First-principles data

| Formula | Space group | Functional | Calculated energy band gap [eV] |
|---|---|---|---|
| Y-Sc-Ir-Zn compound YScIrZn | #216 | DFT (PBEsol) | 0.0 |